Q: What does r2SCAN give for the (10-10) face of Zr5Sn3B (P63/mcm) (outermost layer Sn, subsurface Zr)?
A: The outward displacement of the outermost Sn atoms relative to the slab centre is 0.03 Å.

Task: estimate the r2SCAN result for the (111) surface of CrCoPt2 (P4/mmm) (ending in CrCoPt2 over CrCoPt2).
Answer: outward displacement of the outermost Co atoms relative to the slab centre -0.05 Å, outward displacement of the outermost Cr atoms relative to the slab centre 0.04 Å and outward displacement of the outermost Pt atoms relative to the slab centre -0.04 Å

Task: estimate the r²SCAN+rVV10 result for the (111) surface of rock-salt LaSe (Fm-3m) (ending in half a plane of Se over La).
Answer: outward displacement of the outermost Se atoms relative to the slab centre -0.12 Å

Task: estimate the r2SCAN result for the (001) face of Pt3Ge2 (Pnma) (outermost layer 2 Ge (out of Pt4Ge4), subsurface Pt, Pt4Ge2 (out of Pt4Ge4) and Pt).
Answer: outward displacement of the outermost Ge atoms relative to the slab centre -0.07 Å

Q: What does r2SCAN give for the (11-26) surface of BaCa6O(PO4)4 (R-3m) (ending in half a plane of O over Ca, O, half a plane of O and O)?
A: The outward displacement of the outermost O atoms relative to the slab centre is -0.22 Å.

Q: What does r2SCAN give for the (100) face of VOs (Pm-3m) (outermost layer half a plane of V, subsurface Os)?
A: The outward displacement of the outermost V atoms relative to the slab centre is -0.19 Å.

Q: What does r2SCAN give for the (001) surface of BaN2 (C2/c) (ending in half a plane of N over half a plane of N and Ba)?
A: The outward displacement of the outermost N atoms relative to the slab centre is -0.33 Å.

Q: What does r2SCAN give for the (101) face of Ba2RhN2 (I4/mmm) (outermost layer Ba, subsurface N)?
A: The outward displacement of the outermost Ba atoms relative to the slab centre is -0.24 Å.

Q: What does r2SCAN give for the (001) face of orthorhombic distrontium silicide (outermost layer Sr, subsurface Si)?
A: The outward displacement of the outermost Sr atoms relative to the slab centre is -0.10 Å.

Q: What does r2SCAN give for the (001) face of KNaPrNbO5 (P4/nmm) (outermost layer half a plane of K, subsurface O)?
A: The outward displacement of the outermost K atoms relative to the slab centre is -0.40 Å.

Task: estimate the r²SCAN+U result for the (001) face of NiAu2F8 (P21/c) (outermost layer F, subsurface F and Au).
Answer: outward displacement of the outermost F atoms relative to the slab centre -0.76 Å

Task: estimate the r2SCAN result for the (10-10) surface of Zr5Sb3S (P63/mcm) (ending in Sb over Zr).
Answer: outward displacement of the outermost Sb atoms relative to the slab centre 0.14 Å